{"formula": "BaAgBi", "sg": "P-6m2, #187", "xc": "MS-PBEl", "density of states within about 0.2 eV of the Fermi level [states/eV per atom]": 0.083}
{"formula": "Ti5Mo4Al", "sg": "P4/mmm, #123", "xc": "vdW-DF", "density of states within about 0.2 eV of the Fermi level [states/eV per atom]": 1.333}